Simulation summary

Task: estimate the DFT-LDA result for Ga4PBiSb2 (P-42m).
Answer: volume 27 Å³ per atom

Task: estimate the SevenNet-l3i5+D3(BJ) (machine-learned potential) result for Li2PdBr6 (P-31m).
Answer: volume 24 Å³ per atom